We ran r²SCAN+rVV10 with HSE06 band edges on the cubic Cs2PtCl6(111)/rhombohedral NaYS2(0001) heterojunction and found that its valence-band offset (Cs2PtCl6 minus NaYS2) is -2.22 eV and its conduction-band offset (Cs2PtCl6 minus NaYS2) is -2.24 eV. We ran DFT (r2SCAN) on the Hf2Pd/N-terminated diamond(001) interface and found that its specific interface energy γ_i is 0.59 J/m2. We ran r²SCAN with HSE06 band edges on the interface between AgMo and HfO2 (remark: a learned potential made the glass; doubtful) and found that its Φ_Bp is 3.93 eV. We ran HSE06 + spin-orbit coupling on the AlGaAs (37.5% Al)/Al0.75Ga0.25As0.9375Sb0.0625 heterojunction on a (110) GaAs substrate and found that its conduction-band offset (Al0.75Ga0.25As0.9375Sb0.0625 minus Al0.375Ga0.625As) is -0.102 eV, its valence-band offset (Al0.375Ga0.625As minus Al0.75Ga0.25As0.9375Sb0.0625) is 0.060 eV, its calculated bandgap of Al0.375Ga0.625As is 1.811 eV and its calculated bandgap of Al0.75Ga0.25As0.9375Sb0.0625 is 1.768 eV. Experiment gives Yb on Si (amorphous) a Schottky barrier for holes of 0.97 eV (film, hydrogenated a-Si:H, slightly B-doped p-type, approximate value, diode quality factor 1.32). When the Yb/Si(110) interface is calculated with r²SCAN with HSE06 band edges, the Φ_Bn is 0.45 eV and the Φ_Bp is 0.67 eV. When the tetragonal Sr3Ti2O7(001)/tetragonal BaO2(001) heterojunction is calculated with r²SCAN+rVV10 with HSE06 band edges, the valence-band offset (Sr3Ti2O7 minus BaO2) is 0.16 eV and the conduction-band offset (Sr3Ti2O7 minus BaO2) is -0.24 eV. We ran r²SCAN+rVV10 on the orthorhombic Co2Si(001)/hexagonal WN(0001) interface and found that its work of separation is 6.10 J/m2, its shortest distance across the interface is 2.30 Å and its work function of Co2Si minus that of WN is -0.38 eV. When R-3m KNdS2(0001) on I4/mmm Ca2ZnN2(001) is calculated with r²SCAN+rVV10, the work of separation is 0.29 J/m2, the shortest distance across the interface is 2.74 Å and the interface dipole is -0.74 eV. When the rhombohedral NaScO2(0001)/rhombohedral SrCN2(01-12) heterojunction is calculated with r²SCAN+rVV10 with HSE06 band edges, the valence-band offset (NaScO2 minus SrCN2) is -0.32 eV and the conduction-band offset (NaScO2 minus SrCN2) is 1.06 eV. We ran r²SCAN+rVV10 with HSE06 band edges on the chalcopyrite MgGeP2(100)/cubic BaTe(100) heterojunction and found that its valence-band offset (MgGeP2 minus BaTe) is 0.70 eV and its conduction-band offset (MgGeP2 minus BaTe) is 0.75 eV. We ran r²SCAN+rVV10 with HSE06 band edges on the Ag(111)/SrHfO3(001) (orthorhombic perovskite structure) interface and found that its Φ_Bn is 2.22 eV. We ran r²SCAN+rVV10 on the V(110)/BaO(110) (rock salt structure) interface and found that its interfacial spacing d is 1.35 Å. When interfacial tin impurity on germanium lattice sites, NiGe(010) on Ge(001) (1.55×10¹⁴ per cm²) is calculated with hybrid DFT (HSE06) (remark: an idealized interface; the same calculation in r2SCAN failed its lab check), the Schottky barrier height for electrons is 0.62 eV and the p-type SBH is 0.13 eV. When the MgO/InGaSb2 heterojunction is calculated with r²SCAN with hybrid band edges (remark: a learned potential made the glass; this method failed its lab check), the conduction-band offset (MgO minus InGaSb2) is 2.427 eV and the valence-band offset (InGaSb2 minus MgO) is 3.113 eV. When the Al0.0625Ga0.9375As0.5625P0.4375/InGaP (25% In) heterojunction on a (001) GaAs substrate is calculated with HSE06 + spin-orbit coupling, the conduction-band offset (In0.25Ga0.75P minus Al0.0625Ga0.9375As0.5625P0.4375) is -0.029 eV, the valence-band offset (Al0.0625Ga0.9375As0.5625P0.4375 minus In0.25Ga0.75P) is 0.213 eV, the calculated bandgap of Al0.0625Ga0.9375As0.5625P0.4375 is 1.735 eV and the calculated bandgap of In0.25Ga0.75P is 1.919 eV. We ran DFT (r2SCAN) on the ZrSi/Si(001) interface, with Ir segregated at the interface and found that its specific interface energy γ_i is 1.20 J/m2.